Calculated properties

compound & space group & functional & bulk modulus B$_0$ [GPa] \\
\hline
Pb$_2$Fe$_5$Ge & I4/mmm, tetragonal & SevenNet-0 (machine-learned potential) & 116 \\
SrCo2Ga5 & Immm & hybrid DFT (HSE06) & 64 \\